- Ag8Cu7Al in P3m1: EAM (force field) bulk modulus K 111 GPa
- KBiGe2O6 in I-42m: DFT-PBEsol electron band mass 0.58 m₀
- Fe4SeTe3 in P4mm, -4.5% uniaxial strain along [100], other dimensions held: PBE+D3(BJ) average nearest-neighbor distance ⟨dNN⟩ 2.468 Å, min. Fe–1NN distance 2.370 Å, longest Fe bond length in the first coordination shell 2.572 Å
- ordered Ba0.5Sr0.5ZrO3 in P4/mmm, pressurized to 12 GPa: DFT (LDA) electron band mass 0.45 m₀
- In2GaAuSb4 in R3m: DFT-PBE average volume per atom 33.1 Å^3/atom
- InGaScAlO6 in Cm, -1.2% biaxial strain in the (001) plane: BLYP (remark: doubtful) direction-averaged hole mass mh (harmonic mean) 2.916 m₀
- LaZrNO2 in Pmma: DFT-PBE (remark: doubtful: it includes the strain energy of another functional's geometry) formation energy from the elements -2.83 eV/atom
- In2GaAl3P6 in P3m1, lattice fixed to that of In2GaAl3As6: PET-OMat-S (machine-learned potential) elastic stiffness c44 32.68 GPa, Poisson's ratio (Hill) 0.143, longitudinal wave speed cL in a polycrystal 5.349 km/s, transverse sound velocity vt of the polycrystalline aggregate 3.453 km/s, Debye temperature derived from elastic moduli 383.2 K
- Li2BiSbO6 in P4/m: DFT-PBE average volume per atom 12.5 Å^3/atom
- CuZr in Cm: DFT-PBE density of electronic states g(E) within roughly 0.2 eV on either side of the Fermi level 1.056 states/eV per atom
- CuBiH4 in Cmmm, pressurized to 4 GPa: optB86b-vdW electronic DOS g(EF) 0.220 states/eV per atom
- Ag7In5 in Imm2, +2.4% uniaxial strain parallel to [100]: DFT-PBEsol computed band gap 0.00 eV
- CdI2-type stannic selenide, uniaxially strained by -2.25% along [0001], zero transverse strain: PBE+D3(BJ) (remark: without LO-TO splitting) ω_max(Γ) 240 1/cm
- NaNbSe2 in P63/mmc: DFT-PBE computed direct gap Eg,dir 1.249 eV
- GeSi14C in P3m1, +0.8% uniaxial strain along [11-20]: PET-OMat-S (machine-learned potential) average volume per atom 19.4 Å^3/atom
- iron(III) phosphide in F-43m: DFT-PBEsol density of electronic states g(E) within roughly 0.2 eV on either side of the Fermi level 0.664 states/eV per atom, mean Fermi speed 4.023 10⁵ m/s
- ordered Mg0.5Cd0.5Te in R3m, -1% (0001) biaxial strain: DFT-PBEsol direction-averaged hole mass mh (harmonic mean) 0.248 m₀, E_strain 1.552 meV/atom, average in-plane stress (tensile positive) -0.685 GPa
- PdNiTe4 in P2/m, +1.5% shear strain between [010] and [100]: PBE+D3(BJ) average nearest-neighbor distance ⟨dNN⟩ 2.606 Å, min. Te–1NN distance 2.582 Å, longest Te bond length in the first coordination shell 2.699 Å
- ordered In0.5Ga0.5S in P-6m2: PBE+D3(BJ) average volume per atom 23.7 Å^3/atom
- RuNiGe2 in P4/mmm: DFT-PBEsol a-axis length 3.009 Å, cell parameter along the c axis 5.734 Å, mass density 9.758 g cm⁻³, average nearest-neighbor distance ⟨dNN⟩ 2.548 Å, min. Ge–1NN distance 2.531 Å, longest Ge bond length in the first coordination shell 3.009 Å
- ScGa3O6 in Cm: mBJ (remark: doubtful) direction-averaged hole mass mh (harmonic mean) 2.829 m₀
- InGa3Al2N6 in Cm, +1.5% (010) biaxial strain: DFT-PBEsol a-axis length 17.03 Å, b-axis lattice constant 3.177 Å, cell parameter along the c axis 5.284 Å, mass density 5.368 g cm⁻³, average nearest-neighbor distance ⟨dNN⟩ 1.941 Å, min. Ga–1NN distance 1.930 Å
- TiSnZrSe6 in Cm: PBE+D3(BJ) average volume per atom 23.7 Å^3/atom
- SnGeSi2O8 in Pmmm: DFT-PBEsol computed band gap 1.77 eV